{"formula": "Si(111), with one H on each top Si atom, then modified (added H: 3.5 per nm²)", "case": "recoil ejection of SiH2 from the surface, SiH2 with 2 Si-Si bonds to the surface given a translational kick straight out along the normal, its Si starting 0.94 Å under the highest atom, in a 1.15 nm² cell at 0 K", "xc": "DFT (r2SCAN)", "mean length of its Si-Si bonds to the surface (before the kick) [Å]": 2.37, "mean Si-H bond length within the group (before the kick) [Å]": 1.49, "Σq_Bader of the group before the kick [e]": 0.14}